Simulation summary

crystal & symmetry & method & remark & formation energy per atom [eV per atom] \\
\hline
tetragonal TaV$_{5}$Rh$_{2}$ & P$\bar{4}$m2, no. 115 & r2SCAN & - & -0.33 \\
V2MoCr & F-43m & RPA@r2SCAN & - & -0.06 \\
trigonal ordered Hf$_{0.5}$Zr$_{0.5}$Se$_{1.5}$Te$_{0.5}$ & P3m1, no. 156 & vdW-DF3-opt2 & - & -1.24 \\
hexagonal SrRu$_{3}$Ga$_{2}$ & P6/mmm, no. 191 & r2SCAN & doubtful & -0.17 \\
monoclinic Ti$_{3}$V$_{2}$CrN$_{6}$ & C2/m, no. 12 & r2SCAN+rVV10 & - & -1.58 \\
trigonal RbHgAlF$_{6}$ & P312, no. 149 & SOGGA & doubtful: it includes the strain energy of another functional's geometry & -2.67 \\
PrIrSi & P4/nmm & PET-OMat-S (machine-learned potential) & - & -0.92 \\
orthorhombic Ti$_{4}$Co$_{3}$Cu & Pmmm, no. 47 & r2SCAN & doubtful & -0.33 \\
tetragonal CuAlCl$_{4}$ & I$\bar{4}$, no. 82 & r2SCAN & - & -1.40 \\
orthorhombic ordered SrSi$_{1.5}$Ge$_{0.5}$ & Pmm2, no. 25 & r2SCAN & - & -0.39 \\
tetragonal RbKMgH$_{4}$ & I4mm, no. 107 & PET-OMAD-S (machine-learned potential) & - & -0.28 \\
trigonal NbWSe$_{2}$Te$_{2}$ & P3m1, no. 156 & rVV10 & - & -0.37 \\
V2TiMoSi4 & Pmm2 & AM05 & - & -0.45 \\
tetragonal CsK$_{2}$AgO$_{2}$ & I4/mmm, no. 139 & r2SCAN & - & -1.08 \\
trigonal ordered Rb$_{0.5}$K$_{1.5}$NaAs & P3m1, no. 156 & r2SCAN+SOC & - & -0.50 \\
cubic CuBaF$_{3}$ & Pm$\bar{3}$m, no. 221 & LDA & doubtful: it includes the strain energy of another functional's geometry & -2.68 \\
tetragonal Y$_{3}$Mg$_{2}$Al & P4/mmm, no. 123 & SCAN & doubtful: it includes the strain energy of another functional's geometry & -0.25 \\
monoclinic InGeS$_{3}$ & C2/m, no. 12 & HSE06+D3(BJ) & - & -0.57 \\
tetragonal MgLaIrGe$_{2}$ & I$\bar{4}$m2, no. 119 & PBEsol & - & -0.68 \\
monoclinic Te$_{4}$AsP$_{3}$Se$_{2}$ & Cm, no. 8 & PET-OMat-S+D3(BJ) (machine-learned potential) & - & 0.05 \\
cubic Ba$_{2}$SrSeO$_{6}$ & Fm$\bar{3}$m, no. 225 & r2SCAN & - & -2.32 \\
rhombohedral AgFe$_{2}$IO$_{6}$ & R3, no. 146 & PBEsol & - & -0.75 \\
tetragonal Mg$_{3}$Y$_{2}$Hf & P4/mmm, no. 123 & optB88-vdW & doubtful: it includes the strain energy of another functional's geometry & 0.03 \\
PtCd2 & Cmcm & rSCAN & doubtful: it includes the strain energy of another functional's geometry & -0.26 \\
monoclinic TiNbVN$_{3}$ & Cm, no. 8 & PET-OMAD-S (machine-learned potential) & - & -1.45 \\
hexagonal Ta$_{3}$MoN$_{4}$ & P$\bar{6}$m2, no. 187 & PET-OMAD-S (machine-learned potential) & - & -1.18 \\
Fe5Sn & P-3m1 & PBEsol & - & 0.04 \\
tetragonal ordered LuTa$_{0.5}$Nb$_{0.5}$O$_{4}$ & I$\bar{4}$, no. 82 & SevenNet-l3i5 (machine-learned potential) & - & -3.19 \\
orthorhombic Ti$_{3}$MoN$_{2}$ & Imm2, no. 44 & revTPSS & doubtful: it includes the strain energy of another functional's geometry & -1.10 \\
RhSn2 & I4/mcm & HSE06 & doubtful: it includes the strain energy of another functional's geometry & -0.51 \\
monoclinic Al$_{2}$B$_{4}$AsP$_{5}$ & Cm, no. 8 & r2SCAN+rVV10 & - & -0.26 \\
Cd2Pb3S3Se2 & Imm2 & PET-OMAD-S (machine-learned potential) & - & -0.39 \\